tetragonal AgPbTeF (P4/nmm, #129) (at 1.5 GPa) was studied in DFT (r2SCAN), where its a equals 4.245 angstrom, its lattice parameter c equals 9.810 angstrom, its calculated density equals 8.672 g/cm3, its mean nearest-neighbour distance equals 2.726 angstrom, its shortest bond length from F to its first coordination sphere equals 2.559 angstrom and its longest F bond length in the first coordination shell equals 2.559 angstrom.
hexagonal Ta4AuSiC2 (P-6m2, #187) was studied in DFT (r2SCAN), where its a equals 3.202 angstrom, its lattice parameter c equals 12.86 angstrom, its calculated density equals 14.15 g/cm3 and its mean nearest-neighbour distance equals 2.327 angstrom.
Within DFT (PBEsol), tetragonal GdIr2Ga2 (I4/mmm, #139) (under uniaxial strain of -2% in the [001] direction) is found to have an a of 4.226 angstrom, a lattice parameter c of 9.774 angstrom, a calculated density of 12.96 g/cm3, a mean nearest-neighbour distance of 2.593 angstrom, a shortest bond length from Ir to its first coordination sphere of 2.445 angstrom and a longest Ir bond length in the first coordination shell of 2.445 angstrom.
monoclinic Pb2MgSnSe4 (P2/m, #10) was studied in DFT (r2SCAN), where its a equals 7.307 angstrom, its cell length b equals 4.216 angstrom, its lattice parameter c equals 7.357 angstrom, its calculated density equals 6.775 g/cm3, its mean nearest-neighbour distance equals 2.919 angstrom and its conventional unit cell angle β equals 109.2 deg.